Within HISS + one-dimensional multiphonon theory with HSE06 coupling, a vacant hafnium site in ordered Hf₀.₅Zr₀.₅O₂ [Pc] (spin magnetic moments of 0 and 1 μB in charge states 0 and -1, respectively) (remark: the same atoms are lower as another defect; a lower electronic state was found; the carrier changes its orbital on the way; one vibration describes it poorly; the host also self-traps holes; other routes probably dominate; such values missed their lab check badly, and real capture can be far faster) is found to have a direct multiphonon-emission cross section for valence-band hole capture at 300 K, q = -1 of 7.7e-21 cm².